hybrid DFT (HSE06) run on orthorhombic intermetallic LaInZnSn (Pmmm) (remark: doubtful) finished: mean Fermi velocity = 6.617 10⁵ m/s
DFT (LDA) run on Sc2NiAl (P4/mmm), on the lattice of Sc2NiIn (remark: doubtful) finished: mean Fermi velocity = 4.000 10⁵ m/s
DFT (r2SCAN) run on ScMgAu2 (P4/mmm) (remark: doubtful) finished: mean Fermi velocity = 6.787 10⁵ m/s
MS-PBEl run on tetragonal intermetallic BaZn3 (P4/mmm) (remark: doubtful) finished: mean Fermi velocity = 5.197 10⁵ m/s
mBEEF run on tetragonal intermetallic AgLa2Y (I-4m2), at the lattice parameters of MgLa2Y finished: mean Fermi velocity = 2.340 10⁵ m/s
AM05 run on tetragonal intermetallic VAu (P4/nmm) (remark: doubtful) finished: mean Fermi velocity = 2.230 10⁵ m/s
hybrid DFT (HSE06) run on 1T-SiTe2 (P-3m1) finished: mean Fermi velocity = 5.613 10⁵ m/s
BLYP run on Y2CuIn (P4/mmm) (remark: doubtful) finished: mean Fermi velocity = 2.926 10⁵ m/s